When Cu2Lu2PbS6Sr [Amm2, orthorhombic] (in the unit cell of Lu2Cu2SrPbSe6) is calculated with hybrid DFT (HSE06), the calculated minimum direct band gap is 2.630 eV.
We ran optB88-vdW on sulfur [Pnnm, orthorhombic] (under 3 GPa) and found that its calculated minimum direct band gap is 1.909 eV.
We ran mTASK on C5FeO5 [C2/c, monoclinic] (under 6 GPa) and found that its calculated minimum direct band gap is 4.512 eV.
When AgAl2Cu3Ga2Te8 [C2, monoclinic] (-0.8% (001) biaxial strain) is calculated with hybrid DFT (HSE06), the calculated minimum direct band gap is 0.974 eV, the strain energy is 0.617 meV per atom and the average of the two in-plane principal stresses (tension taken as positive) is -0.791 GPa.
When Mg2Al2CdS6 [C2/m] is calculated with hybrid DFT (HSE06), the calculated minimum direct band gap is 2.788 eV.
When ordered Zn0.5Hg0.5S0.5Se0.5 [P3m1, trigonal] (-3% (10-10) biaxial strain) is calculated with GW (G₀W₀@r2SCAN), the calculated minimum direct band gap is 1.172 eV.
We ran DFT (r2SCAN) on tellurium disulfide [P63/mmc, hexagonal] and found that its calculated minimum direct band gap is 1.105 eV.
When HgPb5Se6 [C2/m, monoclinic] (-0.75% (001) biaxial strain) is calculated with hybrid DFT (HSE06), the calculated minimum direct band gap is 1.217 eV, the strain energy is 0.713 meV per atom and the average of the two in-plane principal stresses (tension taken as positive) is -0.516 GPa.
When In2S3 [R-3c] is calculated with hybrid DFT (HSE06), the calculated minimum direct band gap is 1.716 eV and the hole effective mass (harmonic mean over directions) is 0.666 mₑ. In experiments on In2S3 (β, tetragonal, spinel type, I41/amd), the smallest direct gap is 2.03 eV.
When C8O4Te2 [Pnnm, orthorhombic] is calculated with DD-RSH-CAM, the calculated minimum direct band gap is 2.437 eV.
When 2H-strontium nickelate (under 3 GPa) is calculated with hybrid DFT (HSE06), the calculated minimum direct band gap is 3.204 eV and the median photon energy of the optical transitions is 5.490 eV.
We ran evGW@r2SCAN on Al2InN4Y [P3m1, trigonal] (+3% (0001) biaxial strain) and found that its calculated minimum direct band gap is 2.619 eV.